Relaxed structures from a DFT study of N at the Σ5 (210)[001] symmetric tilt grain boundary in bcc W

They can include metastable forms and reference structures, such as a clean host or a free molecule. Learned potentials proposed many of the starting structures, and made any amorphous part.

A bicrystal and its third vector (NW146), relaxed in r2SCAN:
147
Lattice="12.6759 0 0.0113 0 7.0861 0.0068 0.0237 0.0256 26.5145" pbc="T T T"
W 3.176 1.665 0.004
W 10.78 1.753 0.134
W 0.675 1.757 0.321
W 5.542 4.138 1.035
W 2.364 4.178 1.058
W 8.749 4.18 1.05
W 11.905 4.213 1.064
W 7.131 6.476 1.425
W 4.014 6.428 1.464
W 10.296 6.396 1.512
W 0.83 6.362 1.567
W 5.561 1.448 2.298
W 8.789 1.419 2.387
W 2.385 1.398 2.484
W 11.903 1.385 2.519
W 0.801 3.533 3.14
W 3.968 3.547 3.105
W 10.337 3.548 3.118
W 7.158 3.555 3.094
W 5.569 5.707 3.71
W 8.735 5.699 3.741
W 2.398 5.683 3.769
W 11.905 5.68 3.783
W 0.816 0.696 4.531
W 3.992 0.704 4.489
W 7.149 0.71 4.458
W 10.314 0.703 4.51
W 2.399 2.839 5.242
W 5.567 2.843 5.189
W 8.738 2.843 5.206
W 11.906 2.841 5.257
W 0.815 4.969 5.918
W 3.985 4.968 5.886
W 7.149 4.973 5.874
W 10.319 4.97 5.896
W 5.566 0.01 6.588
W 8.732 0.009 6.602
W 2.406 7.083 6.63
W 11.903 7.083 6.639
W 3.987 2.121 7.339
W 7.149 2.122 7.321
W 10.316 2.121 7.345
W 0.815 2.111 7.354
W 2.405 4.251 8.032
W 5.568 4.252 7.984
W 8.733 4.253 7.99
W 11.901 4.251 8.039
W 3.981 6.385 8.729
W 7.149 6.394 8.708
W 10.322 6.386 8.736
W 0.816 6.373 8.769
W 2.404 1.374 9.501
W 5.57 1.412 9.46
W 8.73 1.412 9.464
W 11.903 1.375 9.508
W 0.815 3.489 10.116
W 3.997 3.547 10.122
W 10.305 3.546 10.126
W 7.15 3.564 10.103
W 5.559 5.706 10.74
W 8.743 5.705 10.74
W 2.374 5.622 10.892
W 11.929 5.621 10.893
W 3.965 0.688 11.717
W 7.151 0.738 11.678
W 10.338 0.689 11.726
W 0.813 0.808 11.816
W 2.459 2.915 12.193
W 5.587 2.924 12.188
W 8.715 2.925 12.191
W 11.842 2.92 12.196
N 0.815 5.927 12.245
W 7.15 5.351 12.909
W 4.637 5.463 13.207
W 9.663 5.465 13.208
W 2.16 5.227 13.643
W 12.142 5.237 13.642
W 0.812 2.885 14.323
W 3.98 2.943 14.322
W 10.321 2.948 14.324
W 7.151 2.996 14.293
W 5.605 0.678 14.711
W 8.698 0.678 14.712
W 2.439 0.769 14.856
W 11.861 0.77 14.862
W 7.151 5.68 15.553
W 3.965 5.729 15.732
W 10.336 5.731 15.735
W 0.812 5.77 15.816
W 2.382 3.597 16.405
W 5.56 3.582 16.369
W 8.743 3.582 16.372
W 11.919 3.599 16.407
W 3.982 1.446 17.037
W 7.152 1.428 16.98
W 10.32 1.448 17.042
W 0.811 1.468 17.067
W 5.577 6.431 17.748
W 2.401 6.439 17.812
W 8.728 6.431 17.752
W 11.898 6.439 17.816
W 0.812 4.301 18.539
W 3.98 4.298 18.5
W 7.153 4.295 18.462
W 10.321 4.299 18.509
W 2.396 2.171 19.189
W 5.57 2.169 19.153
W 8.736 2.17 19.159
W 11.904 2.172 19.194
W 7.155 0.046 19.854
W 0.809 0.06 19.938
W 3.983 0.051 19.887
W 10.319 0.054 19.907
W 2.396 5.02 20.636
W 5.569 5.02 20.6
W 8.736 5.021 20.61
W 11.904 5.021 20.643
W 0.811 2.894 21.332
W 3.985 2.889 21.28
W 7.153 2.893 21.251
W 10.317 2.891 21.302
W 5.57 0.75 21.983
W 2.389 0.754 22.035
W 8.741 0.753 21.999
W 11.905 0.759 22.055
W 3.985 5.736 22.749
W 7.154 5.732 22.726
W 10.319 5.747 22.768
W 0.81 5.757 22.812
W 2.414 3.6 23.412
W 5.583 3.585 23.377
W 8.719 3.598 23.39
W 11.897 3.602 23.422
W 7.154 1.436 23.991
W 4 1.451 24.036
W 10.267 1.467 24.117
W 0.817 1.497 24.223
W 5.552 6.416 24.952
W 8.761 6.444 24.993
W 2.369 6.483 25.059
W 11.929 6.521 25.086
W 7.154 4.264 25.449
W 0.84 4.19 25.482
W 4.019 4.226 25.458
W 10.306 4.232 25.461
W 5.724 1.804 26.2
W 8.3 1.804 26.365
